Formula; Space group; Case; Functional; Remark; Result
AlH3I* → AlH2I* + H* on Al/Cu-terminated η2-CuAl(001) (axes b < c < a); -; -; r2SCAN+rVV10//rev-vdW-DF2; the same calculation in rev-vdW-DF2 missed its lab check; forward activation barrier from the adsorbed reactant 0.59 eV
4H-carborundum; -; pair made of a nitrogen-on-carbon substitution and a magnesium-on-silicon substitution, 4H phase, +1 charge state, spin-1 state, on the C h site and the Si k site, near-Cs symmetry; HSE06; "such values missed their lab check; not corrected for spin contamination"; "axial ZFS D_SS from the spin-spin interaction alone 1522 MHz; absolute value of the rhombic ZFS parameter E (spin-spin part) 202 MHz"
nickel at the Σ11 [1-10](113) symmetrical tilt grain boundary in body-centered cubic molybdenum; -; 1.01 solutes per nm² of boundary; PBEsol; the same calculation in r2SCAN missed its lab check; solute segregation energy from its most stable site in bulk Mo to the most favourable segregation site (negative for exothermic segregation) -1.40 eV
gas-phase proton-transfer reaction RhCl3 + H2O2 → Rh(OOH)Cl2 + HCl; -; -; CCSD(T)//ωB97X-D3(BJ); "the same calculation in ωB97M-V missed its lab check on activation energies; the saddle lies below the separated products; a ground state's spin is unsure; its basis overbinds saddles with such heavy atoms, so the barrier is probably too low"; 298 K activation enthalpy for the singlet channel measured from the separated-reactant asymptote -39.5 kJ/mol
diamond cubic elemental silicon; Fd-3m; pair made of a germanium substitutional and a gold substitutional, charge +1, spin 1, about Cs symmetry, nucleus: Si with 4 Si at 2.35 to 2.36 Å, 5.95 Å from the atom with the most spin, mean of 2 alike; DD-PBE0 on HSE06 geometries; the ground state is unsure; Voronoi atomic spin population ρ 0.034 electrons
Ru; P63/mmc; adsorbed atomic P on the (0001) surface, unreconstructed, with the B step (close-packed, with a triangular microfacet), on the vicinal (01-19) surface with terraces 10.5 Å wide on average, between A and B steps in turn, one P per 8.1 Å of step, with P at the step, bonded to 1 Ru of the step's foot, 2 Ru of the terrace and 2 Ru of the step's edge; PBEsol; converged only to about 0.04 eV; ΔΦ relative to the clean surface 0.06 eV
clean anatase-TiO2(101) slab; -; N atom (bonded to N and O) of intact adsorbed N2O, at a coverage of 0.86/nm²; r2SCAN on r2SCAN+rVV10 geometries; -; Bader effective charge of nitrogen in the ground state 0.02 e
reaction Al(CH3)2Cl* → Al(CH3)Cl* + CH3* on Al-terminated γ-TiAl(110) precovered with 8.8 CH3 per nm²; -; 1.37 nm² surface supercell; optB88-vdW//rev-vdW-DF2; "the same calculation in rev-vdW-DF2 missed its lab check on clean surfaces' barriers; the surface itself rearranges; the layer rearranges into a lower form than its reference; an adsorbed state may be short-lived; the layer has a lower arrangement that the search missed; the barrier may be too high, as the path starts above the reactants' lowest state; the saddle has no imaginary mode on a rigid slab; counts from the reactant's rearranged layer; the top may be too high, as its layer is in a higher form than the reactant's; the search may have missed a lower arrangement of the layer; may include a further rebuilding of the surface; the layer is metastable; DFT didn't follow the whole path"; forward activation barrier from the adsorbed reactant 0.53 eV
atomic boron incorporated interstitially just below the (100)-oriented Cu surface; -; B: 1.7 at./nm², strongest-binding site 2.15–4.3 Å deep; r2SCAN+rVV10 on rescaled rev-vdW-DF2 geometries; the same calculation in rev-vdW-DF2 missed its lab check on pure metals; "B absorption energy E_abs referenced to gas-phase BH3 − 3/2 H2 (negative values are exothermic) 0.65 eV; ΔE relative to on-surface B 0.80 eV"
amorphous indium-gallium oxide (1:1 In:Ga); -; "O atom (bonded to 1 In and 2 Ga; 2.97 Å from the defect) at an O vacancy (charge 0; the missing O was bonded to 3 Ga; nearest metals Ga at 1.5 Å, Ga at 1.6 Å, Ga at 2.4 Å, In at 3.4 Å and Ga at 3.4 Å)"; r²SCAN; "not checked against measurements; a learned potential made the glass; with the core hole its sign may differ"; "O 1s binding energy shift without final-state effects, relative to the O average in the defect-free film -0.03 eV; defect-induced initial-state shift in the O 1s binding energy of the same atom -0.13 eV"
Ni2Si; Pnma; Ar trapped at a vacancy of Ni, the lowest of the inequivalent Ni sites; r²SCAN; "not checked against measurements; the whole cell distorts with the interstitial, so it may depend much on the cell's size; the small cell strains the interstitial, raising its energy; includes the vacancy's move to another kind of site"; "log10 of the vacancy concentration per host atom required to trap 50% of the Ar at 100 °C -41.8; log10 of the vacancy concentration per host atom required to trap 50% of the Ar at 400 °C -23.2; log10 of the vacancy concentration per host atom required to trap 50% of the Ar at 800 °C -14.5"
amorphous SiO2 on amorphous InGaZnO4; -; "O atom (bonded to 1 Ga at 1.94 Å and 3 Zn at 1.98 to 2.09 Å; 2.9 Å from the defect's centre; 2.2 Å into the amorphous InGaZnO4 from the interface) at interstitial O (charge -2; 1.8 Å into the amorphous InGaZnO4 from the interface) in a stack"; PBEsol ΔSCF on HSE06 geometries; "atoms' shifts narrowly missed their lab check; one small model of the interface; includes a wider rearrangement of the stack"; "O 1s core-level shift relative to the same atom in the defect-free structure -0.43 eV; O 1s core-level shift in the initial-state approximation, with respect to the same atom in the absence of the defect -0.49 eV; final-state relaxation contribution to the O 1s BE shift vs. the same atom with no defect 0.06 eV"